First-principles data

compound & case & method & remark & energy relative to 0.5 perovskite BaTiO3 + 0.5 perovskite SrZrO3 [meV per formula unit] \\
\hline
perovskite (BaTiO3)_8 containing 4 Ba-site Sr and 4 Ti-site Zr & single quasirandom atomic arrangement, relaxed to σij = 0 & r²SCAN+rVV10 & not checked against measurements & 46.5 \\